Sr4Nb3O10(PO4) (P1) / r2SCAN / effective mass of electrons along the crystallographic a axis 0.94 mₑ / effective mass of electrons normal to the (010) plane 43 mₑ
NaLa$_{2}$SbO$_{6}$ (R$\bar{3}$, rhombohedral) / r2SCAN / m$_{e}$* in the ab plane 1.2 mₑ / electron effective mass along c 0.69 mₑ
LiCu2BP2O8(OH)2 (C2/c) / r2SCAN / electron effective mass along c 3.9 mₑ / m$_{e}$* along b 26 mₑ / effective mass of electrons along the crystallographic a axis 34 mₑ
Ag$_{2}$NiF$_{4}$ (Pbam, orthorhombic) / r2SCAN+U / effective mass of electrons along the crystallographic a axis 0.45 mₑ / electron effective mass along c 0.58 mₑ / m$_{e}$* along b 0.60 mₑ
YIn(PO4)2 (I-4m2) / r2SCAN / m$_{e}$* in the ab plane 0.49 mₑ / electron effective mass along c 0.71 mₑ
AlPS$_{4}$ (P$\bar{4}$2c, tetragonal) / r2SCAN+rVV10 / m$_{e}$* in the ab plane 1.8 mₑ / electron effective mass along c 0.83 mₑ
BaInAlTe$_{4}$ (P4/nbm, tetragonal) / r2SCAN+rVV10 / m$_{e}$* in the ab plane 0.35 mₑ / electron effective mass along c 0.17 mₑ
Na$_{2}$SbO(OH)$_{5}$ (P$\bar{1}$, triclinic) / r2SCAN / conduction-band effective mass at 11° from the normal to the (001) plane 0.44 mₑ / m$_{e}$* at 9° from [110] 0.48 mₑ / m$_{e}$* at 13° from [1$\bar{1}$0] 0.51 mₑ
K$_{3}$(SeO$_{4}$)F (I4/mcm, tetragonal) / r2SCAN / m$_{e}$* in the ab plane 0.70 mₑ / electron effective mass along c 0.63 mₑ
Co$_{2}$Fe$_{3}$Nb(PO$_{4}$)$_{6}$ (R3, rhombohedral) / r2SCAN+U / m$_{e}$* in the ab plane 34 mₑ / electron effective mass along c 16 mₑ
TlBiMnCl$_{6}$ (P$\bar{3}$1c, trigonal) / r2SCAN+U+rVV10 / m$_{e}$* in the ab plane 1.3 mₑ / electron effective mass along c 1.8 mₑ
CsMnFeCl$_{6}$ (P312, trigonal) / r2SCAN+U+rVV10 / m$_{e}$* in the ab plane 23 mₑ
SrMgHgF$_{6}$ (P$\bar{3}$1c, trigonal) / r2SCAN / m$_{e}$* in the ab plane 0.71 mₑ / electron effective mass along c 0.86 mₑ
KPdPaSe3 (Cmcm) / r2SCAN+rVV10 / effective mass of electrons along the crystallographic a axis 4.3 mₑ
CaLaMo$_{2}$O$_{6}$ (Pm, monoclinic) / r2SCAN+U / effective mass of electrons in the [101] direction 1.1 mₑ / effective mass of electrons in the [10$\bar{1}$] direction 3.0 mₑ
CuIrF6 (P-1) / r2SCAN / electron effective mass at 17° from the normal to the ac plane 1.9 mₑ / conduction-band effective mass at 40° from the normal to the (001) plane 14 mₑ / m$_{e}$* at 43° from a 37 mₑ
Na$_{3}$SrEu$_{2}$Bi$_{3}$ (Amm2, orthorhombic) / r2SCAN+rVV10 / effective mass of electrons along the crystallographic a axis 0.077 mₑ / m$_{e}$* along b 0.17 mₑ / electron effective mass along c 0.20 mₑ
NaTlCo2Cl8 (P-1) / r2SCAN+U+rVV10 / m$_{e}$* at 20° from [101] 22 mₑ / m$_{e}$* at 4° from [10$\bar{1}$] 32 mₑ
C18H14N2O2 (P-1) / r2SCAN+rVV10 / m$_{e}$* at 16° from a 4.7 mₑ / electron effective mass at 12° from the c axis 6.9 mₑ / electron effective mass at 3° from the normal to the ac plane 44 mₑ
CaThV$_{2}$O$_{8}$ (I$\bar{4}$m2, tetragonal) / r2SCAN / m$_{e}$* in the ab plane 1.5 mₑ / electron effective mass along c 1.3 mₑ
CsRbTiSe$_{2}$S (C2/m, monoclinic) / r2SCAN+rVV10 / m$_{e}$* along b 1.4 mₑ / conduction-band effective mass at 6° from the normal to the (001) plane 30 mₑ
CuFe$_{2}$(P$_{2}$O$_{7}$)$_{2}$ (P2$_{1}$/c, monoclinic) / r2SCAN+U / conduction-band effective mass at 2° from the normal to the (001) plane 8.4 mₑ / m$_{e}$* at 2° from a 36 mₑ
Sr$_{2}$CrO$_{4}$Cl (Pbcm, orthorhombic) / r2SCAN+U / electron effective mass along c 2.8 mₑ / m$_{e}$* along b 3.6 mₑ
Ba2IrO5 (Pnma) / r2SCAN / m$_{e}$* along b 1.7 mₑ / effective mass of electrons along the crystallographic a axis 3.1 mₑ / electron effective mass along c 18 mₑ